| crystal | symmetry | functional | remark | piezoelectric constant d15 [pC/N] | piezoelectric constant d22 [pC/N] | piezoelectric constant d31 [pC/N] | piezoelectric constant d33 [pC/N] |
|---|---|---|---|---|---|---|---|
| InYSe<sub>2</sub> | R3m | r2SCAN+rVV10 and r2SCAN | signs depend on the cell's orientation | 15.4 | -6.2 | 6.7 | 2.1 |